According to r2SCAN, a nanosheet of indium monosulfide (InS) has a VBM depth below vacuum of 6.0 eV.

At the rev-vdW-DF2 level, a nanosheet of GST124 (GeSb2Te4) (remark: doubtful) shows a VBM depth below vacuum of 5.3 eV.